Within HISS, a H–O defect pair (H_i–O_i) in β-Si3N4 [P63/m, #176] (net spin 1 μB at charge 0 and 0 μB at charge -1, in a metastable form at charge -1) (remark: one charge is never the lowest (negative U); such values missed their lab check) is found to have an E(q = 0, Req of q = -1) − E(q = 0, Req of q = 0) of 1.41 eV, a S (q = 0, from the q = -1 geometry) of 27, a ħω_eff, charge state q = 0, along the 0/-1 configuration coordinate of 47 meV, an E(q = -1, Req of q = 0) − E(q = -1, Req of q = -1) of 1.65 eV, a S (q = -1, from the q = 0 geometry) of 25 and a ħω_eff, charge state q = -1, along the 0/-1 configuration coordinate of 62 meV. As on O's site in α-quartz SiO2 [P3221] (net spin 0 μB at charge +3 and 1 μB at charge +2) was studied in r²SCAN (remark: it has rearranged away from the named sites; an unsure charge correction; a lower state was found; such values missed their lab check), where its E(q = +3, Req of q = +2) − E(q = +3, Req of q = +3) equals 1.47 eV, its S (q = +3, from the q = +2 geometry) equals 45, its ħω_eff, charge state q = +3, along the +3/+2 configuration coordinate equals 27 meV, its E(q = +2, Req of q = +3) − E(q = +2, Req of q = +2) equals 2.01 eV, its S (q = +2, from the q = +3 geometry) equals 92 and its ħω_eff, charge state q = +2, along the +3/+2 configuration coordinate equals 19 meV. A vacant N site (Va_N) in hexagonal GaN (net spin 0 μB at charge +1 and 1 μB at charge 0) was studied in DD-r2SCAN (remark: from an extrapolated curve; such values missed their lab check), where its E(q = 0, Req of q = +1) − E(q = 0, Req of q = 0) equals 0.72 eV and its S (q = 0, from the q = +1 geometry) equals 25. Within HISS, a vacancy–H defect pair (Va_Ge–H_i) in diamond-cubic Ge [Fd-3m, #227] (net spin 1 μB at charge -2 and 0 μB at charge -3) (remark: such values missed their lab check) is found to have an E(q = -2, Req of q = -3) − E(q = -2, Req of q = -2) of 0.11 eV, a S (q = -2, from the q = -3 geometry) of 8.3, a ħω_eff, charge state q = -2, along the -2/-3 configuration coordinate of 13 meV, an E(q = -3, Req of q = -2) − E(q = -3, Req of q = -3) of 0.17 eV, a S (q = -3, from the q = -2 geometry) of 12 and a ħω_eff, charge state q = -3, along the -2/-3 configuration coordinate of 14 meV.